Calculated properties

crystal, space group, system, theory, remark, result
Ga2CoZr6, P-62m, Ge in dilute solid solution, r2SCAN, it replaces Ga, solution enthalpy at the solid solubility limit 0.23 eV; volume change ΔV -1.3 Å³ per solute atom
WOBr4, I4, O on Br's site, r2SCAN+rVV10 with HSE06 band edges, -, (1+/0) donor level above the valence band 0.42 eV; (1+/0) donor level below the conduction band 1.38 eV; (0/1-) acceptor level above the valence band 0.99 eV; (0/1-) acceptor level below the conduction band 0.81 eV
monoclinic HfO2, P21/c, N on O's site next to Nb on Hf's site, HSE06, N_O–Nb_Hf(+6) may not be converged; N_O(+5) may not be converged, pair binding energy for N_O⁵⁺ + Nb_Hf¹⁺ -> (N_O-Nb_Hf)⁶⁺ (positive if bound) -0.87 eV
Rb2KScF6, I4/m, "(001) surface, ending in KScF4 over F, from the bulk band edges", r2SCAN, -, ionisation energy 7.49 eV
Co2YB2, I4/mmm, "(101) surface plane, B-terminated, with Co beneath", r2SCAN, -, work function 4.85 eV
In3Rb2, I4/mmm, "(110) surface plane, In-terminated, with RbIn beneath, from the bulk band edges", HSE06, -, ionisation energy 3.32 eV
PdB2O4, I-42d, "vacancy on the O sublattice (V_O), on the 8d position, fractional coordinates 0.25, 0.25, 0.12", r2SCAN with HSE06 band edges, further charges may be stable, (2+/1+) double donor level above the valence band 0.83 eV; (2+/1+) double donor level below the conduction band 2.10 eV; (1+/0) donor level above the valence band 2.34 eV; (1+/0) donor level below the conduction band 0.58 eV
B1 lead monotelluride, -, "O-on-Te substitution (O_Te), under the most favorable growth conditions for the defect", r2SCAN+rVV10 with HSE06 band edges, -, defect formation energy with EF halfway between the VBM and CBM 1.13 eV